Calculated properties

amorphous InGaO_x (In/Ga = 2/1), O atom (bonded to 2 In and 1 Ga; 3.08 Å from the defect) at an O vacancy (charge 0; the missing O was bonded to 1 In and 2 Ga; nearest metals In at 1.5 Å, Ga at 1.9 Å, In at 3.2 Å, Ga at 3.2 Å and Ga at 3.4 Å) by HSE06 on r2SCAN geometries (remark: such values missed their lab check; a learned potential made the glass; includes a lasting rearrangement of the glass) => quadrupole coupling C_Q of ¹⁷O 4.80 MHz